Calculations on a two-dimensional structure of stannous iodide with vdW-DF-cx yield an E_vac − E_VBM of 5.7 eV. Calculations on a sheet of ZrS2 (+1% biaxial strain in its plane) with PBE0@PBE yield an E_vac − E_VBM of 7.3 eV. Calculations on a two-dimensional structure of elemental bismuth with vdW-DF-cx (remark: doubtful: the k-points may have missed a band edge, or a crossing of bands) yield an E_vac − E_VBM of 3.9 eV. With DFT-PBEsol, we obtain for a two-dimensional structure of CdPbO2 an E_vac − E_VBM of 4.0 eV. Calculations on a sheet of Bi2Te2Se with PBE+D3 yield an E_vac − E_VBM of 5.3 eV. With DFT-PBE, we obtain for a two-dimensional structure of stannic selenide (on the lattice of SnS2) an E_vac − E_VBM of 5.6 eV. With PBE+D3, we obtain for a sheet of AsP (+0.75% biaxial strain in its plane) an E_vac − E_VBM of 4.6 eV. Calculations on a two-dimensional structure of GeSSe (+1.2% uniaxial strain in its plane, at right angles to a shortest lattice vector) with DFT-PBE (remark: doubtful) yield an E_vac − E_VBM of 5.7 eV. With hybrid DFT (HSE06), we obtain for a two-dimensional structure of yttrium trichloride an E_vac − E_VBM of 9.4 eV. With DFT-PBE, we obtain for a two-dimensional structure of PbSnAs2 (remark: doubtful) an E_vac − E_VBM of 4.2 eV. Calculations on a two-dimensional structure of GeSb2Se2Te2 (+2.4% biaxial strain in its plane) with DFT (r2SCAN) (remark: doubtful) yield an E_vac − E_VBM of 4.6 eV. Calculations on a sheet of In4N3Cl3 with DFT-PBEsol (remark: doubtful) yield an E_vac − E_VBM of 5.6 eV. Calculations on a two-dimensional structure of GeBiSbTe4 with DFT (LDA) yield an E_vac − E_VBM of 5.3 eV. With DFT-PBEsol, we obtain for a two-dimensional structure of ZrSSe (remark: doubtful) an E_vac − E_VBM of 5.7 eV. Calculations on a two-dimensional structure of indium(II) telluride (+1% biaxial strain in its plane) with PW91 yield an E_vac − E_VBM of 5.4 eV. Calculations on a sheet of Bi5SbTe9 (-1% biaxial strain in its plane) with DFT (LDA) yield an E_vac − E_VBM of 5.4 eV. Calculations on a sheet of Bi2S3 (+1% biaxial strain in its plane) with SCAN yield an E_vac − E_VBM of 6.2 eV. Calculations on a sheet of LiCuBr2 (+1% uniaxial strain in its plane, at right angles to a shortest lattice vector, other dimensions held) with DFT-PBE (remark: doubtful: the reference from which the result counts may be unsound) yield an E_vac − E_VBM of 5.5 eV. With rSCAN, we obtain for a two-dimensional structure of GeBi2S2Te2 (remark: doubtful) an E_vac − E_VBM of 5.4 eV. With DFT (r2SCAN), we obtain for a two-dimensional structure of CaCdCl4 (-1.5% uniaxial strain in its plane, at right angles to a shortest lattice vector) an E_vac − E_VBM of 8.5 eV. Calculations on a two-dimensional structure of ordered W0.5Mo0.5O3 with HSEsol (remark: doubtful) yield an E_vac − E_VBM of 9.4 eV. Calculations on a two-dimensional structure of W2Mo2S5Se3 with HSE06@PBE (remark: doubtful) yield an E_vac − E_VBM of 5.5 eV. With hybrid DFT (HSE06), we obtain for a sheet of Sn3SSe5 (remark: doubtful) an E_vac − E_VBM of 6.7 eV. Calculations on a sheet of VReSe2S2 (-0.5% uniaxial strain in its plane, at right angles to a shortest lattice vector) with DFT-PBEsol (remark: doubtful) yield an E_vac − E_VBM of 5.4 eV.